Rb₂CuInBr₆ [R3, rhombohedral] by HSEsol → calculated E_gap 2.24 eV
Na₅(CN)(CN₂)₂ [I4mm, tetragonal] by r²SCAN → crystal density 2.15 g/cm^3, ΔE vs. competing phases 22 meV per atom, E_coh per atom 4.55 eV atom⁻¹